Relaxed structures from a DFT study of monolayer ZrS2 on a polar monolayer of CuGaP2Se6; √3×√3 on 1×1 cells, rotated by 30°, the polar layer strained to fit

They can include metastable forms, forms that only their symmetry keeps from distorting, and reference structures, such as a clean host or a free molecule. Many lattices were held, and may come from another functional.

A free-standing sheet (1 Cu, 1 Ga, 2 P and 6 Se atoms), relaxed in r2SCAN+rVV10:
10
Lattice="5.515 -3.1841 0 5.515 3.1841 0 0 0 18" pbc="T T F"
Se 5.568 -1.069 7.297
Se 9.172 -1.012 7.297
Se 7.32 2.081 7.297
P 0 0 7.864
Ga 7.353 0 8.758
P 0 0 10.086
Cu 3.677 0 10.27
Se 7.256 -1.943 10.696
Se 9.084 0.887 10.696
Se 5.72 1.056 10.696

A free-standing sheet (1 Cu, 1 Ga, 2 P, 6 S, 6 Se and 3 Zr atoms), loosely relaxed in rev-vdW-DF2:
19
Lattice="5.4884 -3.1687 0 5.4884 3.1687 0 0 0 24" pbc="T T F"
Se 5.474 -1.082 7.039
Se 1.814 -1.031 7.039
Se 3.689 2.113 7.039
P 7.318 0 7.611
Ga 3.659 0 8.48
P 7.318 0 9.858
Cu 0 0 10.086
Se 3.563 -1.882 10.479
Se 5.337 0.858 10.479
Se 2.077 1.024 10.479
S 3.659 -2.11 14.036
S 1.831 1.055 14.036
S 5.486 1.055 14.036
Zr 0 0 15.491
Zr 3.659 0 15.503
Zr 7.318 0 15.49
S 5.491 -1.057 16.95
S 9.147 -1.054 16.95
S 7.316 2.111 16.95

A free-standing sheet (1 Cu, 1 Ga, 2 P, 6 S, 6 Se and 3 Zr atoms), loosely relaxed in rev-vdW-DF2:
19
Lattice="5.4884 -3.1687 0 5.4884 3.1687 0 0 0 24" pbc="T T F"
Se 5.472 -1.078 7.251
Se 1.819 -1.031 7.251
Se 3.686 2.109 7.251
P 7.318 0 7.823
Ga 3.659 0 8.7
P 7.318 0 10.069
Cu 0 0 10.255
Se 3.571 -1.89 10.688
Se 5.34 0.868 10.688
Se 2.067 1.021 10.688
S 5.49 -1.061 13.834
S 9.151 -1.053 13.834
S 7.313 2.114 13.834
Zr 3.66 -2.113 15.296
Zr 1.829 1.055 15.296
Zr 5.488 1.057 15.296
S 3.659 0 16.749
S 7.318 0 16.748
S 0 0 16.753

A free-standing sheet (1 Cu, 1 Ga, 2 P, 6 S, 6 Se and 3 Zr atoms), loosely relaxed in rev-vdW-DF2:
19
Lattice="5.4884 -3.1687 0 5.4884 3.1687 0 0 0 24" pbc="T T F"
Se 5.477 -1.084 7.267
Se 1.812 -1.032 7.267
Se 3.689 2.116 7.267
P 7.318 0 7.843
Ga 3.659 0 8.695
P 7.318 0 10.086
Cu 0 0 10.447
Se 3.554 -1.873 10.711
Se 5.333 0.845 10.711
Se 2.09 1.027 10.711
S 0 0 13.786
S 3.659 0 13.804
S 7.318 0 13.794
Zr 1.83 -1.057 15.256
Zr 5.488 -1.056 15.256
Zr 3.658 2.112 15.256
S 7.317 -2.112 16.712
S 5.489 1.057 16.712
S 9.148 1.055 16.712

A free-standing sheet (1 Cu, 1 Ga, 2 P, 6 S, 6 Se and 3 Zr atoms), loosely relaxed in rev-vdW-DF2:
19
Lattice="5.4884 -3.1687 0 5.4884 3.1687 0 0 0 24" pbc="T T F"
Se 5.475 -1.081 7.228
Se 1.815 -1.032 7.228
Se 3.687 2.113 7.228
P 7.318 0 7.802
Ga 3.659 0 8.661
P 7.318 0 10.048
Cu 0 0 10.379
Se 3.557 -1.877 10.673
Se 5.335 0.85 10.673
Se 2.085 1.027 10.673
S 0 0 13.834
S 7.318 0 13.841
S 3.659 0 13.85
Zr 3.659 -2.112 15.302
Zr 1.83 1.056 15.302
Zr 5.488 1.056 15.302
S 5.49 -1.057 16.757
S 9.147 -1.055 16.757
S 7.317 2.112 16.757

A free-standing sheet (1 Cu, 1 Ga, 2 P, 6 S, 6 Se and 3 Zr atoms), loosely relaxed in rev-vdW-DF2:
19
Lattice="5.4884 -3.1687 0 5.4884 3.1687 0 0 0 24" pbc="T T F"
Se 5.475 -1.083 7.038
Se 1.813 -1.031 7.038
Se 3.689 2.114 7.038
P 7.318 0 7.61
Ga 3.659 0 8.478
P 7.318 0 9.857
Cu 0 0 10.098
Se 3.562 -1.882 10.479
Se 5.337 0.857 10.479
Se 2.078 1.025 10.479
S 3.66 -2.113 14.035
S 1.829 1.055 14.035
S 5.488 1.057 14.035
Zr 1.829 -1.056 15.494
Zr 5.488 -1.057 15.494
Zr 3.66 2.112 15.494
S 3.659 0 16.95
S 7.318 0 16.948
S 0 0 16.95

A free-standing sheet (1 Cu, 1 Ga, 2 P, 6 S, 6 Se and 3 Zr atoms), relaxed in r2SCAN+rVV10:
19
Lattice="5.515 -3.1841 0 5.515 3.1841 0 0 0 24" pbc="T T F"
Se 1.887 -1.07 7.279
Se 5.499 -1.015 7.279
Se 3.645 2.085 7.279
P 7.353 0 7.85
Ga 3.677 0 8.729
P 7.353 0 10.075
Cu 0 0 10.289
Se 3.58 -1.937 10.678
Se 5.402 0.885 10.678
Se 2.047 1.052 10.678
S 5.518 -1.064 13.835
S 9.193 -1.058 13.835
S 7.35 2.122 13.835
Zr 0 0 15.28
Zr 3.677 0 15.273
Zr 7.353 0 15.286
S 3.677 -2.12 16.721
S 1.841 1.06 16.721
S 5.513 1.06 16.721

A free-standing sheet (1 Cu, 1 Ga, 2 P, 6 S, 6 Se and 3 Zr atoms), loosely relaxed in rev-vdW-DF2:
19
Lattice="5.4884 -3.1687 0 5.4884 3.1687 0 0 0 24" pbc="T T F"
Se 3.891 -2.142 7.02
Se 1.688 0.87 7.02
Se 5.398 1.272 7.02
Cu 7.318 0 7.475
P 3.659 0 7.647
Ga 0 0 8.999
P 3.659 0 9.894
Se 5.514 -1.068 10.464
Se 9.145 -1.028 10.464
Se 7.295 2.096 10.464
S 1.829 -1.057 14.06
S 5.489 -1.056 14.06
S 3.659 2.113 14.06
Zr 3.659 -2.113 15.518
Zr 1.829 1.057 15.518
Zr 5.489 1.056 15.518
S 0 0 16.973
S 3.659 0 16.973
S 7.318 0 16.975

A free-standing sheet (1 Cu, 1 Ga, 2 P, 6 S, 6 Se and 3 Zr atoms), loosely relaxed in rev-vdW-DF2:
19
Lattice="5.4884 -3.1687 0 5.4884 3.1687 0 0 0 24" pbc="T T F"
Se 3.891 -2.142 7.234
Se 1.687 0.87 7.234
Se 5.398 1.273 7.234
Cu 7.318 0 7.686
P 3.659 0 7.86
Ga 0 0 9.214
P 3.659 0 10.106
Se 5.518 -1.065 10.674
Se 9.14 -1.027 10.674
Se 7.296 2.091 10.674
S 7.318 0 13.848
S 0 0 13.855
S 3.659 0 13.854
Zr 1.827 -1.055 15.313
Zr 5.488 -1.059 15.313
Zr 3.662 2.114 15.313
S 3.657 -2.112 16.768
S 1.831 1.057 16.768
S 5.489 1.054 16.768

A free-standing sheet (1 Cu, 1 Ga, 2 P, 6 S, 6 Se and 3 Zr atoms), loosely relaxed in rev-vdW-DF2:
19
Lattice="5.4884 -3.1687 0 5.4884 3.1687 0 0 0 24" pbc="T T F"
Se 3.891 -2.142 7.022
Se 1.688 0.87 7.022
Se 5.398 1.272 7.022
Cu 7.318 0 7.476
P 3.659 0 7.648
Ga 0 0 9
P 3.659 0 9.896
Se 5.514 -1.068 10.466
Se 9.144 -1.028 10.466
Se 7.295 2.096 10.466
S 1.829 -1.056 14.058
S 5.488 -1.057 14.058
S 3.659 2.113 14.058
Zr 0 0 15.518
Zr 3.659 0 15.515
Zr 7.318 0 15.516
S 3.659 -2.112 16.972
S 1.83 1.056 16.972
S 5.488 1.056 16.972

A free-standing sheet (1 Cu, 1 Ga, 2 P, 6 S, 6 Se and 3 Zr atoms), loosely relaxed in rev-vdW-DF2:
19
Lattice="5.4884 -3.1687 0 5.4884 3.1687 0 0 0 24" pbc="T T F"
Se 3.892 -2.143 7.275
Se 1.687 0.87 7.275
Se 5.398 1.273 7.275
Cu 7.318 0 7.727
P 3.659 0 7.901
Ga 0 0 9.256
P 3.659 0 10.146
Se 5.521 -1.061 10.712
Se 9.135 -1.026 10.712
Se 7.297 2.087 10.712
S 0 0 13.808
S 3.659 0 13.81
S 7.318 0 13.803
Zr 3.662 -2.113 15.269
Zr 1.827 1.054 15.269
Zr 5.488 1.059 15.269
S 5.489 -1.054 16.724
S 9.145 -1.056 16.724
S 7.319 2.111 16.724

A free-standing sheet (1 Cu, 1 Ga, 2 P, 6 S, 6 Se and 3 Zr atoms), loosely relaxed in rev-vdW-DF2:
19
Lattice="5.4884 -3.1687 0 5.4884 3.1687 0 0 0 24" pbc="T T F"
Se 3.891 -2.142 7.26
Se 1.687 0.87 7.26
Se 5.398 1.272 7.26
Cu 7.318 0 7.716
P 3.659 0 7.885
Ga 0 0 9.242
P 3.659 0 10.132
Se 5.524 -1.059 10.698
Se 9.132 -1.024 10.698
Se 7.298 2.083 10.698
S 7.318 -2.11 13.83
S 5.49 1.055 13.83
S 9.145 1.055 13.83
Zr 5.489 -1.056 15.291
Zr 9.146 -1.055 15.291
Zr 7.318 2.111 15.291
S 0 0 16.745
S 3.659 0 16.744
S 7.318 0 16.748

A free-standing sheet (1 Cu, 1 Ga, 2 P, 6 S, 6 Se and 3 Zr atoms), relaxed in r2SCAN+rVV10:
19
Lattice="5.515 -3.1841 0 5.515 3.1841 0 0 0 24" pbc="T T F"
Se 3.881 -2.128 7.291
Se 1.732 0.887 7.291
Se 5.417 1.241 7.291
Cu 7.353 0 7.724
P 3.677 0 7.9
Ga 0 0 9.23
P 3.677 0 10.125
Se 5.497 -1.091 10.683
Se 1.822 -1.031 10.683
Se 3.711 2.121 10.683
S 3.676 -2.12 13.832
S 1.841 1.061 13.832
S 5.513 1.06 13.832
Zr 0 0 15.273
Zr 3.677 0 15.286
Zr 7.353 0 15.27
S 5.517 -1.063 16.718
S 9.192 -1.059 16.718
S 7.351 2.122 16.718

A free-standing sheet (1 Cu, 1 Ga, 2 P, 6 S, 6 Se and 3 Zr atoms), relaxed in rev-vdW-DF2:
19
Lattice="5.4884 -3.1687 0 5.4884 3.1687 0 0 0 24" pbc="T T F"
Se 5.472 -1.076 7.289
Se 1.821 -1.032 7.289
Se 3.684 2.108 7.289
P 7.318 0 7.865
Ga 3.659 0 8.737
P 7.318 0 10.113
Cu 0 0 10.273
Se 3.575 -1.892 10.726
Se 5.339 0.873 10.726
Se 2.063 1.019 10.726
S 5.491 -1.058 13.792
S 9.147 -1.053 13.792
S 7.315 2.111 13.792
Zr 0 0 15.252
Zr 3.659 0 15.251
Zr 7.318 0 15.261
S 3.66 -2.111 16.71
S 1.831 1.055 16.71
S 5.486 1.056 16.71

A free-standing sheet (1 Cu, 1 Ga, 2 P, 6 S, 6 Se and 3 Zr atoms), relaxed in rev-vdW-DF2:
19
Lattice="5.4884 -3.1687 0 5.4884 3.1687 0 0 0 24" pbc="T T F"
Se 3.892 -2.143 7.309
Se 1.686 0.87 7.309
Se 5.399 1.274 7.309
Cu 7.318 0 7.77
P 3.659 0 7.93
Ga 0 0 9.293
P 3.659 0 10.176
Se 5.532 -1.047 10.737
Se 9.117 -1.023 10.737
Se 7.304 2.07 10.737
S 3.661 -2.108 13.778
S 1.832 1.052 13.778
S 5.484 1.056 13.778
Zr 0 0 15.238
Zr 7.318 0 15.226
Zr 3.659 0 15.257
S 5.493 -1.057 16.696
S 9.146 -1.052 16.696
S 7.315 2.109 16.696

A free-standing sheet (1 Cu, 1 Ga, 2 P, 6 S, 6 Se and 3 Zr atoms), relaxed in optB86b-vdW:
19
Lattice="5.4814 -3.1647 0 5.4814 3.1647 0 0 0 24" pbc="T T F"
Se 5.462 -1.077 7.292
Se 1.818 -1.027 7.292
Se 3.683 2.104 7.292
P 7.309 0 7.864
Ga 3.654 0 8.745
P 7.309 0 10.109
Cu 0 0 10.229
Se 3.574 -1.891 10.721
Se 5.332 0.876 10.721
Se 2.057 1.015 10.721
S 5.484 -1.057 13.785
S 9.136 -1.052 13.785
S 7.306 2.108 13.785
Zr 0 0 15.247
Zr 3.654 0 15.245
Zr 7.309 0 15.255
S 3.655 -2.108 16.707
S 1.829 1.053 16.707
S 5.479 1.054 16.707

A free-standing sheet (1 Cu, 1 Ga, 2 P, 6 S, 6 Se and 3 Zr atoms), relaxed in optB86b-vdW:
19
Lattice="5.4814 -3.1647 0 5.4814 3.1647 0 0 0 24" pbc="T T F"
Se 3.882 -2.144 7.308
Se 1.684 0.875 7.308
Se 5.397 1.269 7.308
Cu 7.309 0 7.822
P 3.654 0 7.927
Ga 0 0 9.277
P 3.654 0 10.171
Se 5.528 -1.048 10.727
Se 9.106 -1.018 10.727
Se 7.292 2.066 10.727
S 3.656 -2.105 13.775
S 1.83 1.051 13.775
S 5.476 1.054 13.775
Zr 0 0 15.236
Zr 7.309 0 15.224
Zr 3.654 0 15.255
S 5.486 -1.056 16.696
S 9.134 -1.05 16.696
S 7.305 2.106 16.696
